Simulation summary

HSE06 predicts that orthorhombic Y2SiO4S(011) (Pbcm, orthorhombic) (outermost layer O, subsurface S, from the bulk band edges) has an electron affinity of 1.53 eV. HSE06 gives the Si_{As}-B_{Ga} complex in gallium(III) arsenide (GaAs) (remark: B_Ga–Si_As(-1) can rearrange into a lower defect) an E_bind (Fermi energy at the valence band edge, energy released on pairing) of 0.28 eV, an E_bind (Fermi energy at mid-gap, energy released on pairing) of 0.28 eV, an E_bind (Fermi energy at the conduction band edge, energy released on pairing) of 0.28 eV and an E_bind (neutral pair from neutral constituents, energy released on pairing) of 0.28 eV. RPA+ on r2SCAN's orbitals predicts that O diffusing interstitially in indium(III) phosphide (InP) (neutral charge state) has a migration energy barrier for 3D percolation of 2.25 eV. r2SCAN gives the (131) surface of MgZr3PdPt2In2 (Amm2) (ending in PdIn over Zr and, on the other side, ending in 2 Pt over 2 Zr) a mean surface energy γ of 1.45 J/m2 and an average isotropic surface stress (positive = tensile) of 1.5 N/m. r2SCAN+rVV10 gives neutral v_{Se} in monoclinic diselenium pentoxide (Se2O5) (P2_1/c, monoclinic) (4e site (0.0, 0.2, 0.13), under Se-rich conditions) a formation enthalpy of 3.25 eV. r2SCAN gives a random alloy of AgGa0.367In0.633O2 (R-3m, rhombohedral) an average first-neighbour Ga–O interatomic distance of 2.02 angstrom and an average first-neighbour In–O interatomic distance of 2.17 angstrom. r2SCAN predicts that a random alloy of Ni3Si0.75Ge0.25 (Pm-3m) has a V/N of 10.6 Å³ per atom. r2SCAN with HSE06 band edges predicts that O vacancy in In(NO3)3 (Cc) (site 4a at 0.52 0.47 0.71) (remark: further charges may be stable) has a zero-phonon line for electron capture in charge state +1 of 4.29 eV, a relaxation energy for electron capture in charge state +1 of 2.01 eV, a ⟨ħω⟩ (e⁻ capture, initial q = +1) of 99 meV, a classical NMP barrier (e⁻ capture, initial charge state +1) of 0.65 eV, a free-to-bound emission peak (radiative electron capture, initial q = +1) of 2.28 eV and a PL band width W(300 K) for electron capture by the +1 state of 1.08 eV. r2SCAN gives rhombohedral MgCr3(SO4)6(0001) (R3, rhombohedral) (outermost layer Cr, subsurface 3 O, 3 O, 3 S, 3 O and MgO3) an E_vac − EF of 7.57 eV. r2SCAN with HSE06 band edges predicts that v_{K} in rhombohedral potassium hexahydroxoplumbate(IV) (K2Pb(OH)6) (R-3, rhombohedral) (Δμ from equilibrium with the host's decomposition products) (remark: further charges may be stable) has a charge-state 0 formation energy (EF at the VB maximum) of 2.37 eV and a charge-state -1 formation energy (EF at the VB maximum) of 3.91 eV. HSE06 gives Sr on Ba's site in Ba2NH (R-3m) a (4+/3+) CTL above the VBM of 0.52 eV and a (4+/3+) CTL below the CBM of 1.46 eV. r2SCAN+rVV10 gives the (21-30) surface of Ba3N (P63/mcm) (ending in Ba over Ba, Ba and 2 N) an E_vac − EF of 2.56 eV.